Computed values

crystal & case & method & remark & transition level above valence band of monoclinic HfO2 (+1/-1) [eV] \\
\hline
V_O + H near the interface of m-HfO₂(001) on amorphous SiO₂ & d = 0.7 Å from interface 1 into m-HfO₂ & TASK & one site in one model; includes a wider rearrangement of the stack; its rebonding leaves an atom further out short of a bond; the same calculation in HSE06 missed its lab check & 4.43 \\